Calculated properties

the intermediate in the aqueous cleavage of the Si-Si bond of SiF-Si at a corner of a ten-atom cage cut from silicon and capped with H, as on a (111) face (a cluster model of silicon) by water (helped by H3PO4), 3 further explicit waters, etchant at 1 mol/L, associative path; at this point: adduct; ωB97M-V/SMD//B3LYP-D4; Wiberg bond order between the central Si and the leaving Si: 0.80; IAO atomic charge at the Si centre: 0.75 e; IAO atomic charge on the departing Si atom: 0.03 e; Wiberg bond order (WBO) of the new silicon–oxygen bond: 0.54
second transition state in the aqueous oxidation of the Si-Si bond of SiH3-SiH3 (a cluster model of silicon) by HO2⁻, 6 further explicit waters, etchant at 1 mol/L, multistep oxidation; at this point: Si-O forms, Si-Si breaks and O-O breaks; ωB97M-V/SMD//B3LYP-D4; Wiberg bond order between the central Si and the leaving Si: 0.69; IAO atomic charge at the Si centre: 0.32 e; IAO atomic charge on the departing Si atom: 0.67 e; WBI(Si–O, forming): 0.19
second transition state in the aqueous oxidation of the Si-Si bond of SiF2-Si on an edge of a ten-atom cage cut from silicon and capped with H, as on a (100) face (a cluster model of silicon) by peracetic acid with HF, 3 further explicit waters, etchant at 1 mol/L, its parts already together, multistep oxidation; at this point: Si-O forms, Si-Si breaks, O-O breaks and 2 H transfers; ωB97M-V/SMD//B3LYP-D4; Wiberg bond order between the central Si and the leaving Si: 0.73; IAO atomic charge at the Si centre: 1.26 e; IAO atomic charge on the departing Si atom: 0.01 e
second transition state in the aqueous cleavage of the Si-Si bond of SiF3-Si(SiH3)2GeH3 (a cluster model of SiGe) by F⁻, 3 further explicit waters, etchant at 1 mol/L, associative path; at this point: Si-O forms; ωB97M-V/SMD//B3LYP-D4; Wiberg bond order between the central Si and the leaving Si: 0.83; IAO atomic charge at the Si centre: 1.72 e; IAO atomic charge on the departing Si atom: -0.22 e; WBI(Si–O, forming): 0.11